Computed values

substitutional Co on Ru sites at the Σ3 (111)[1-10] STGB in CsCl-structured RuAl (segregant areal density 1.62 nm^-2) was studied in DFT (r2SCAN) (remark: not checked against measurements), where its segregation energy relative to the equivalent site in bulk RuAl (negative if bound), most stable site equals -0.15 eV.